First-principles data

* a-SiO$_2$ with 4.1 surface OH sites per nm², band of the Si-O stretch of O bonded to two Si (mixed with the O-Si stretch of SiH3 bonded to O; one mode per cell) at the reacting site after the step O-H* + SiH3(NiPr2) → O-SiH3* + HNiPr2, cell covering 1.5 square nanometres: PBEsol (remark: not checked against measurements; one small patch, and a learned potential made the glass; the product may have lower forms) infrared intensity (per cell, field normal to the surface) 140 km/mol
* clean Si(111)-2×2 with adatoms, band of the antisymmetric deformation of SiH3 bonded to Si (2 modes per cell) at the reacting site after the step SiH4(g) → SiH3* + H* (at an adatom and the nearest rest atom (bare Si and bare Si)), cell covering 1.5 square nanometres: rev-vdW-DF2 (remark: not checked against measurements; the product may have lower forms) infrared intensity (per cell, field normal to the surface) 0.0 km/mol
* β-Si$_3$N$_4$(0001) surface terminated with 6.0 NH$_2$ and 6.0 NH per nm², band of the Si-N stretch of NH2 bonded to Si (mixed with the motion of the slab's own bonds; 2 modes per cell) at the reacting site before the step N-MoF5* + NH3 → N-MoF4(NH2)* + HF (earlier: MoF6 binds at N-H and loses F as HF; one surface proton had also moved), cell covering 1.5 square nanometres: rev-vdW-DF2 (remark: not checked against measurements) infrared intensity (per cell, field normal to the surface) 21 km/mol